Calculated properties

Task: estimate the DFT-r2SCAN result for theta-phase CuAl2, (112)[1-10] symmetric tilt GB, Ru on Cu site (solute on the Cu site 1.5 Å away from the interface plane, boundary area of 0.83 nm² per solute atom) (remark: not checked against measurements).
Answer: segregation energy from a substitutional site in bulk CuAl2 (negative if bound) -0.74 eV

Task: estimate the DFT-r2SCAN result for substitutional Mn on the Cu site at the coincidence-site interface of Al-terminated θ-CuAl2(001) and Ta-terminated WC-structured TaN(0001) (substitutional on Cu (3.0 Å from the interface plane, one solute per 1.08 nm²), 3:15 commensurate cells, misorientation 15°, TaN strains 0.1% and -3.7%) (remark: not checked against measurements; an idealized interface, with no sites tried inside the TaN).
Answer: segregation energy from a substitutional site in bulk CuAl2 (negative if bound) 0.17 eV

Task: estimate the rev-vdW-DF2 result for Co substituting for Al at the coincidence interface of Al-terminated θ-CuAl2(001) with two sheets of graphene (interfacial area of 1.08 nm² per solute, 3:20 surface-cell matching, rotated 15°, strains of 3.5% and -0.4% applied to the graphene) (remark: not checked against measurements; an idealized interface, with no sites tried inside the graphene).
Answer: segregation energy from a substitutional site in bulk CuAl2 (negative if bound) (most stable site) -0.25 eV

Q: What does RPBE give for Ag substituting for Cu at the coincidence interface of Al-terminated θ-CuAl2(001) with TiN(001) (one solute atom per 0.72 nm², matched at 1:4 surface cells, rotated by 0°, TiN strained by 0.3% and 0.3%) (remark: not checked against measurements; an idealized interface, with no sites tried inside the TiN)?
A: The segregation energy from a substitutional site in bulk CuAl2 (negative if bound) (most stable site) is -0.20 eV.